Computed values

Compound; Symmetry; System; Method; Remark; Energy of substitution [eV]
Ti2TaAl9; P-1; Si at the Al position (site 3 of 4), 1 in 18; PBEsol; -; -0.21
GaAl3PAs3; Amm2; Sn at the As position (next to 4 Al), 1 in 18; MACE-MPA-0 (machine-learned potential); -; 1.77
5H-CaAlSi; P-6m2; Sn substituting for Si (site 3 of 3), 1 in 20; MS-B86bl; doubtful: it includes the strain energy of another functional's geometry; 0.20
GeS2; I-42d; In at the Ge position, 1 in 16; MS-PBEl; doubtful: it includes the strain energy of another functional's geometry; 1.18
BaZrO3; I4/mcm; C at the O position (6-fold site), 1 in 24; r²SCAN+rVV10; -; 9.03
Zr2TiSe3Te3; Cm; Bi at the Se position (next to 3 Zr), 1 in 9; PET-MAD-S 1.6 (machine-learned potential); doubtful: it includes the strain energy of another functional's geometry; 2.64
HfMn; Fd-3m; Ta at the Hf position, 1 in 12; PET-OMat-S (machine-learned potential); -; 0.13
NaInSe2; R-3m; Si at the In position, 1 in 7; LAK; doubtful: it includes the strain energy of another functional's geometry; 2.60